Simulation summary

When Fe4Pd3Pt (I4/mmm) (ferromagnetically ordered) is calculated with r2SCAN meta-GGA, the density of states within about 0.4 eV of the Fermi energy is 0.597 states/eV per atom, the spin polarisation of the electronic states near the Fermi level is -54.03 % and the highest spin moment of any atom is 3.147 μ_B.

We ran vdW-DF3-opt1 on Sc3Ni2Cu (P-3m1) (-0.8% biaxial strain in the (0001) plane) and found that its density of states within about 0.4 eV of the Fermi energy is 0.725 states/eV per atom.

We ran optPBE-vdW on PtCd15 (P-6m2) and found that its density of states within about 0.4 eV of the Fermi energy is 0.296 states/eV per atom.

When Al3Ga3N5P (Pmm2) is calculated with MGGAC, the density of states within about 0.4 eV of the Fermi energy is 0.021 states/eV per atom.

We ran r2SCAN meta-GGA on ordered Ge1.25Si1.75C (Pm) (at a pressure of 10 GPa) and found that its density of states within about 0.4 eV of the Fermi energy is 0.090 states/eV per atom.

When La5Sb3 (P63/mcm) is calculated with DFT (PBEsol), the density of states within about 0.4 eV of the Fermi energy is 1.049 states/eV per atom.

When tantalum disilicide (Pnma) (at the lattice parameters of MoSi2) is calculated with LAK, the density of states within about 0.4 eV of the Fermi energy is 0.364 states/eV per atom.

When Cr10W (C2/m) is calculated with DFT (PBEsol), the density of states within about 0.4 eV of the Fermi energy is 0.778 states/eV per atom.

When AlFeMn14 (Amm2) is calculated with r2SCAN meta-GGA, the density of states within about 0.4 eV of the Fermi energy is 0.718 states/eV per atom, the spin polarisation of the electronic states near the Fermi level is -44.68 % and the highest spin moment of any atom is 3.794 μ_B.

When Mo2Se8TiW (P3m1) is calculated with rVV10, the density of states within about 0.4 eV of the Fermi energy is 0.198 states/eV per atom, the polycrystalline shear modulus in the Voigt-Reuss-Hill approximation is 26.70 GPa, the E_VRH is 67.56 GPa, the C11 is 149.6 GPa, the C12 is 43.44 GPa and the C13 is 13.78 GPa.

When Pb5Se7 (C2/m) is calculated with HSE06 hybrid DFT, the density of states within about 0.4 eV of the Fermi energy is 0.314 states/eV per atom.

We ran DFT-LDA on Ge3Sc2Se3Te3 (R3m) (at 1 GPa) and found that its density of states within about 0.4 eV of the Fermi energy is 0.238 states/eV per atom.

When Ca4Co3Ir3Pb2 (R-3m) is calculated with PBEsol+SOC, the density of states within about 0.4 eV of the Fermi energy is 1.025 states/eV per atom, the highest spin moment of any atom is 1.453 μ_B and the maximum absolute local orbital moment is 0.167 μ_B.

We ran r2SCAN meta-GGA on Cu12In3Sn (P4/mmm) and found that its density of states within about 0.4 eV of the Fermi energy is 0.283 states/eV per atom.

When Mo8NbW2 (C2/m) ((010) biaxial strain, ε = -0.8%) is calculated with TM, the density of states within about 0.4 eV of the Fermi energy is 0.537 states/eV per atom.

When AlIrLiNb (P-42m) ((100) biaxial strain, ε = +0.8%) is calculated with HSEsol, the density of states within about 0.4 eV of the Fermi energy is 0.133 states/eV per atom, the strain energy E_s is 1.624 meV atom⁻¹ and the mean in-plane normal stress in the tension-positive convention is 2.254 GPa.

We ran SG4 on KHf2PbO6 (C2/c) and found that its density of states within about 0.4 eV of the Fermi energy is 0.218 states/eV per atom.

We ran DFT (PBEsol) on Co4CuMnSn2 (P4/mmm) ((001) biaxial strain, ε = -0.75%) and found that its density of states within about 0.4 eV of the Fermi energy is 1.017 states/eV per atom, its spin polarisation of the electronic states near the Fermi level is -19.92 %, its highest spin moment of any atom is 2.989 μ_B, its strain energy E_s is 0.159 meV atom⁻¹ and its mean in-plane normal stress in the tension-positive convention is -0.371 GPa.

When Nb3Si2Sn2Ti (P-3m1) (P-3m1-ordered, unlike-pair fraction 20%) is calculated with M06-SX, the density of states within about 0.4 eV of the Fermi energy is 0.317 states/eV per atom.

We ran optB88-vdW on FeIrMoPb (R3m) and found that its density of states within about 0.4 eV of the Fermi energy is 1.024 states/eV per atom and its highest spin moment of any atom is 2.705 μ_B.

When Hf3Ir2Mn3Ru4 (P4/mmm) is calculated with r2SCAN meta-GGA, the density of states within about 0.4 eV of the Fermi energy is 0.518 states/eV per atom, the spin polarisation of the electronic states near the Fermi level is 64.18 % and the highest spin moment of any atom is 3.914 μ_B.

We ran DFT (PBEsol) on Mn5Co3Ni6 (Cm) (remark: doubtful) and found that its density of states within about 0.4 eV of the Fermi energy is 1.456 states/eV per atom, its spin polarisation of the electronic states near the Fermi level is -5.13 % and its highest spin moment of any atom is 1.567 μ_B.

When AuBa2O6Y (P4/mmm) (P4/mmm-ordered, unlike-pair fraction 33%) is calculated with r2SCAN meta-GGA, the density of states within about 0.4 eV of the Fermi energy is 0.726 states/eV per atom and the relative energy E_rel (reference: Fm-3m ordering) is 180.8 meV atom⁻¹.

When ordered In0.875Al0.125As0.25Sb0.75 (Pm) (at the lattice parameters of Ga7AlAs2Sb6) is calculated with DFT (PBEsol), the density of states within about 0.4 eV of the Fermi energy is 0.070 states/eV per atom.

When Hf2TiNi4Ge4 (Immm) is calculated with DFT (PBEsol), the density of states within about 0.4 eV of the Fermi energy is 0.450 states/eV per atom.

When Mo2ReS8Sn (Amm2) is calculated with r2SCAN+D3(BJ), the density of states within about 0.4 eV of the Fermi energy is 0.268 states/eV per atom and the energy difference ΔE with respect to the Pmm2 arrangement having 57% dissimilar-atom pairs is -7.786 meV atom⁻¹.

When Ti8Co7Ir (I4/mmm) (at 16 GPa) is calculated with r2SCAN meta-GGA, the density of states within about 0.4 eV of the Fermi energy is 0.643 states/eV per atom, the spin polarisation of the electronic states near the Fermi level is 65.24 % and the highest spin moment of any atom is 1.357 μ_B.

When C6H12AgN2O8 (P-1) ((001) biaxial strain, ε = -1.2%) is calculated with r2SCAN+D3(BJ)-ATM, the density of states within about 0.4 eV of the Fermi energy is 0.097 states/eV per atom.

We ran r2SCAN meta-GGA on Rh12SbV3 (Im-3m) and found that its density of states within about 0.4 eV of the Fermi energy is 0.712 states/eV per atom.

When Fe2Ni9Pb (P4/mmm) is calculated with DFT (PBEsol), the density of states within about 0.4 eV of the Fermi energy is 0.832 states/eV per atom, the spin polarisation of the electronic states near the Fermi level is -42.19 %, the highest spin moment of any atom is 2.850 μ_B, the MAE (positive for easy axis) is 0.007 meV atom⁻¹, the K_MCA (> 0 for an easy axis) is 0.101 MJ/m³ and the μ_orb of the most magnetic element is 0.052 μ_B.

We ran HSE06 hybrid DFT on Al3BaCu6Eu2 (C2/m) ((010) biaxial strain, ε = +3.6%) and found that its density of states within about 0.4 eV of the Fermi energy is 0.415 states/eV per atom, its spin polarisation of the electronic states near the Fermi level is -2.42 % and its highest spin moment of any atom is 6.987 μ_B.

When Al2Ti (I41/amd) ((001) biaxial strain, ε = +1.5%) is calculated with DFT-LDA, the density of states within about 0.4 eV of the Fermi energy is 0.470 states/eV per atom.